S substituting for Si at the Σ3 (112)[1-10] symmetric tilt grain boundary in fluorite CoSi2, 0.96 solutes per nm² of boundary | r2SCAN meta-GGA | smallest distance between an sulfur atom and any cobalt atom 2.18 Å | smallest distance between an sulfur atom and any silicon atom 2.34 Å | net Bader charge of the S solute atom -0.81 e | expansion normal to the boundary relative to the clean boundary 0.01 Å